amorphous InGaZnO4 of low density (5.53 g/cm³), O atom (bonded to 2 In and 2 Zn; to 2 In and 1 Zn without the defect; 3.68 Å from the defect) at interstitial H (charge -1; as a hydroxyl; nearest metals Ga at 2.3 Å, Zn at 2.4 Å, Zn at 2.7 Å, Ga at 2.8 Å and In at 2.9 Å); LAK on r2SCAN geometries (remark: such values missed their lab check; a learned potential made the glass; metals trap two of the electrons, and in HSE06 such forms are almost never as stable as charge +1); ¹⁷O C_Q 1.63 MHz